[DFT-r2SCAN] Re2WHfN6 (space group C2221): calculated E_gap = 0.17 eV
[DFT-r2SCAN] Sn3Ir4Ta4Sb (space group P-43m): formation enthalpy = -0.55 eV atom⁻¹
[B3LYP] Al2InAuPd2Ti3Li2 (space group Imm2): calculated direct gap Eg^dir = 1.38 eV, calculated Eg^SOC = 1.39 eV, D_calc = 6.78 g cm⁻³, formation energy ΔEcp relative to the most competing phases = 18 meV per atom
[a model fitted to full electron-phonon transport (PBEsol, on bands fitted to HSE06's, with spin-orbit coupling)] Be3CdSe4 (space group I-42m), carriers: holes: optimised power factor S²σ for hole doping (directional mean, model calibrated on full matrix elements) = 7.1 μW/(cm K²)
[DFT-r2SCAN] V2Ti4Bi3K3O18 (space group Pm): D_calc = 5.59 g cm⁻³, formation energy ΔEcp relative to the most competing phases = 39 meV per atom, cohesion energy = 5.50 eV atom⁻¹
[DFT-HSE06] BeZn2Te3 (space group Cc): formation enthalpy = -0.57 eV atom⁻¹
[PBEsol, with the gap widened to HSE06's] stishovite (silica) (space group P42/mnm), carriers: electrons: ion-clamped dielectric constant (Eg increased to the HSE06 value) = 3.1, ε_static (Eg widened to the HSE06 value) = 10.2
[r²SCAN+U] SrCrF4 (space group I4/mcm): calculated direct gap Eg^dir = 3.26 eV
[DFT-r2SCAN] lithium thioindate (LiInS2) (space group P3m1): modulus of elasticity in shear = 18 GPa, Young's modulus of elasticity = 48 GPa
[r²SCAN+rVV10] NaInAs2 (space group P-421m): magnetic moment per atom = 0.00 Bohr magnetons per atom
[r²SCAN+rVV10] Al6ZnSi2 (space group C2/m), (1 1 -2) surface: surface formation energy = 1.00 J/m^2
[r²SCAN+U+rVV10] TiF4 (space group I4/mmm), no spin: calculated direct gap Eg^dir = 3.70 eV
[DFT-r2SCAN] Al2BeGeN4 (space group I-4): formation enthalpy = -1.16 eV atom⁻¹
[DFT-HSE06] Bi2Sb2C3H6Te5Cl2 (space group P-1): calculated E_gap = 0.78 eV
[DFT-r2SCAN] BiDy3K4S8 (space group R-3m): D_calc = 4.40 g cm⁻³, formation energy ΔEcp relative to the most competing phases = 2 meV per atom
[DFT-r2SCAN] Sr2Al2TiGeO12B2 (space group R-3): formation enthalpy = -2.97 eV atom⁻¹